Computed values

Task: estimate the PBEsol result for LiAgZnBr4 [I-4].
Answer: G_VRH 5.88 GPa, E_VRH 15.62 GPa, elastic stiffness c11 21.75 GPa, elastic stiffness c12 15.70 GPa, elastic stiffness c13 11.81 GPa and elastic stiffness c33 17.60 GPa

Task: estimate the HSE06 result for IrFeSi2 [P4/mmm].
Answer: enthalpy of formation -0.11 eV per atom

Task: estimate the r2SCAN result for ordered Ba0.25Sr0.75O [Pm-3m] (+1% equibiaxial strain in (001)).
Answer: min. optical phonon freq. at Γ (imag. as negative) 79.50 cm⁻¹

Q: What does PET-OMat-S (machine-learned potential) give for Au3Mg2Ca [P4/mmm]?
A: The enthalpy of formation is -0.66 eV per atom.